DFT results

Formula & Space group & System & Theory & Remark & Result \\
\hline
As$_{4}$Se$_{3}$S$_{3}$ & - & 2D form, uniaxial strain of -1% parallel to the shortest primitive vector & HSE06 hybrid DFT & doubtful & electron affinity 3.37 eV \\
GeSiO$_{4}$ & Fmmm, #69 & - & HSE06@PBE & - & calculated band gap 6.07 eV \\
Sc$_{3}$PbC & Pm$\bar{3}$m, #221 & - & r2SCAN meta-GGA & - & Poisson's ratio (Hill average) 0.184; longitudinal speed of sound in a polycrystal 5.846 km/s; transverse speed of sound in a polycrystal 3.638 km/s; elastic Debye temperature 448.3 K \\
CuAlTi$_{2}$O$_{6}$ & R3, #146 & -0.75% equibiaxial strain in (0001) & PET-MAD-S 1.6 (machine-learned potential) & - & energy relative to the unstrained cell 1.651 meV/atom; mean in-plane stress, positive in tension -3.534 GPa \\